At the optB88-vdW//rev-vdW-DF2 level, CCC adsorbed on the Mo (321) facet (remark: the same calculation in rev-vdW-DF2 missed its lab check) shows a ΔE$_{form}$ (ref. CH$_{4}$(g) and H$_{2}$(g)) of 3.28 eV.
At the rev-vdW-DF2 level, CCHCCHCHO adsorbed on the Ru (0001) facet (remark: this method missed its lab check) shows a formation energy relative to CH$_{4}$(g), H$_{2}$O(g) and H$_{2}$(g) of 4.55 eV.
At the DD-PBE0 level, one N atom replacing one O atom in a-InGaZnO$_{4}$ cooled at a rate of 3 K ps⁻¹ (O site, original bond lengths Ga–O 1.88 Å, Zn–O 2.02 and 2.10 Å, In–O 2.29 Å, E$_{F}$ at the CBM, referenced to ½N$_{2}$ and ½O$_{2}$) (remark: a learned potential made the glass; not checked against measurements, and a related check on crystals missed; a single hole may be bound too weakly; one site in one model) shows an E$_{form}$, charge state 0 of 4.58 eV.
At the rev-vdW-DF2 level, Ir(C2H4)2Cp adsorbed on Ir(211) (remark: this method missed its lab check; some starts fell apart, so it may be short-lived) shows a formation energy (against Ir(C2H4)2Cp(g)) of -3.67 eV and a formation energy w.r.t. Ir(s) + CH$_{4}$(g) + H$_{2}$(g) of 7.12 eV.